crystal & symmetry & case & method & remark & result \\
\hline
MnReV2 & Fm-3m & - & r2SCAN meta-GGA & - & V/N 13.5 Å³/atom \\
ordered W0.25Mo0.75Re & Pm & - & r2SCAN meta-GGA & - & bulk modulus 332 GPa \\
B2O3NH3 & R3 & - & r2SCAN meta-GGA & - & formation enthalpy -1.57 eV atom⁻¹ \\
Al2TlAs3 & Cc & - & r2SCAN+rVV10 & - & formation enthalpy -0.37 eV atom⁻¹ \\
In2PdNiTi2Li2 & P-4m2 & temperature: 600, bands: hse06, carriers: holes, doping: 19 & strained cells' stresses (r2SCAN) & - & longitudinal elastic modulus (AMSET input) 198 GPa \\
ScHgCsSeS2 & Cmcm & - & HSEsol & without LO-TO splitting & top zone-centre optical mode 327 cm^-1 \\
AuCu3BaTe2 & P21/m & - & r2SCAN meta-GGA & - & crystal density 8.19 g/cm³; ΔE vs. competing phases 94 meV atom⁻¹; E_coh per atom 3.66 eV atom⁻¹; density of states at the Fermi energy 0.08 per eV per atom \\
GaMg2SbN4 & Pc & - & r2SCAN meta-GGA & - & crystal density 4.77 g/cm³; ΔE vs. competing phases -13 meV atom⁻¹; E_coh per atom 4.07 eV atom⁻¹ \\
Fe2BaN2 & C2/c & temperature: 300 & Boltzmann equation in PET-OMat, on a structure that the potential relaxed and DFT didn't & - & relative coherence contribution to the lattice thermal conductivity at 300 K (BTE, machine-learned potential) 5.33 %; 4ph share of the total scattering rate of heat-carrying phonons at 300 K (phonon BTE with an ML potential) 10.1 %; phonon mean free path at 50% cumulative lattice thermal conductivity at 300 K (BTE, machine-learning potential) 13.3 nm; a-axis lattice thermal conductivity at 300 K (BTE, machine-learned potential) 3.43 W/(m K); phononic thermal conductivity κ_ph parallel to the crystallographic b axis at 300 K from the BTE with a machine learning potential (MLP) 3.29 W/(m K); κ_L along c at 300 K (MLIP-BTE) 2.81 W/(m K) \\
Zn4Rb3As4I (210) & P4/mmm & - & r2SCAN meta-GGA & - & surface formation energy 0.37 J m-2 \\
ordered ZnGa0.5Al1.5 & Cmcm & - & r2SCAN meta-GGA & - & width of the spectral range with hyperbolic behavior 0.00 eV; chroma 0.0; L* colour parameter 97; a* value 0.00; colour coordinate b* 0.0; minimum plasma frequency over polarization directions 8.18 eV \\
Li5SiSb4 (001) & C2/m & terminated at a different atomic plane & r2SCAN meta-GGA & - & vacuum work function 3.74 eV \\
BeCu2GeS4 & I-42m & - & HSE06 hybrid DFT & - & formation enthalpy -0.61 eV atom⁻¹ \\
Lu3B5O12 & Pmna & - & r2SCAN meta-GGA & - & crystal density 7.08 g/cm³; ΔE vs. competing phases 0 meV atom⁻¹; E_coh per atom 7.05 eV atom⁻¹ \\
BaSn & Cmcm & - & r2SCAN meta-GGA & - & bulk modulus 31 GPa \\
AgBS2 & I-42d & - & r2SCAN meta-GGA & - & bulk modulus 99 GPa \\